{"compound": "the reaction CH3OH* → CH2OH* + H* on Ru(10-15) precovered with 1.2 dmpd per nm²", "system": "1.69 nm² cell, dmpd: 2,4-dimethylpentadienyl", "method": "RPBE//rev-vdW-DF2", "remark": "any barrier to entering the layer is left out", "energy of the transition state relative to the gas-phase reactant [eV]": 0.38}
{"compound": "elementary step MoF6* → MoF5* + F* on CH3-covered Mo(321) with 5.4 preadsorbed CH3 per nm²", "system": "1.11 nm² cell", "method": "rev-vdW-DF2", "remark": "this method missed its lab check on clean surfaces' barriers; further bonds break past the saddle", "energy of the transition state relative to the gas-phase reactant [eV]": -3.43}
{"compound": "the reaction N2H4* → NH2NH* + H* on Ir(111) precovered with 1.9 (Cp) per nm²", "system": "1.61 nm² cell", "method": "r2SCAN+rVV10//rev-vdW-DF2", "remark": "the same calculation in rev-vdW-DF2 missed its lab check on clean surfaces' barriers; the layer has a lower arrangement that the search missed; any barrier to entering the layer is left out", "energy of the transition state relative to the gas-phase reactant [eV]": -0.80}
{"compound": "RhCl(PF3)2(a) → RhCl(PF3)(a) + PF3(a) on boron-precovered rhodium (111) at 23.5 B nm⁻²", "system": "1.57 nm² cell", "method": "optB88-vdW//rev-vdW-DF2", "remark": "the same calculation in rev-vdW-DF2 missed its lab check on clean surfaces' barriers; the layer has a lower arrangement that the search missed; the barrier may be far too high, as the path may not begin at the reactant's lowest pose; the surface itself rearranges; the search may have missed a lower arrangement of the layer", "energy of the transition state relative to the gas-phase reactant [eV]": -3.17}